(001) rutile vanadium(IV) oxide surface, 5.7 Å thick film by DFT-PBE => near-Fermi-level density of states (DOS, window half-width ≈ 0.2 eV) 0.494 states/eV per atom, spin polarization around the Fermi energy 99.21 %, highest spin magnetic moment among all atomic sites 1.122 μB
Cr (elemental chromium) [No. 229] by DFT-r2SCAN => near-Fermi-level density of states (DOS, window half-width ≈ 0.2 eV) 0.619 states/eV per atom, average electron speed at the Fermi level 5.676 10⁵ m/s
(100) CuLaSbO surface [No. 129], 4.1 Å thick film by DFT-r2SCAN => near-Fermi-level density of states (DOS, window half-width ≈ 0.2 eV) 0.737 states/eV per atom
(010) Al₃CuNiCo surface [No. 38], 8.2 Å thick film by DFT-r2SCAN => near-Fermi-level density of states (DOS, window half-width ≈ 0.2 eV) 0.450 states/eV per atom
(112̄0) GaCuOS surface [No. 156], 5.2 Å thick film by PBEsol+D3(BJ) => near-Fermi-level density of states (DOS, window half-width ≈ 0.2 eV) 0.197 states/eV per atom
(010) Al₄TaTi surface [No. 38], 3.9 Å thick film by DFT-PBE => near-Fermi-level density of states (DOS, window half-width ≈ 0.2 eV) 1.062 states/eV per atom
PtSi (platinum monosilicide), film with its surfaces parallel to the (100) planes, thickness ≈ 11 Å, Ge substituted for the outermost Si by DFT-PBE => near-Fermi-level density of states (DOS, window half-width ≈ 0.2 eV) 0.312 states/eV per atom
(0001) Ga₂InAu₂ surface [No. 194], 19.7 Å thick film by DFT-PBE (remark: doubtful) => near-Fermi-level density of states (DOS, window half-width ≈ 0.2 eV) 0.414 states/eV per atom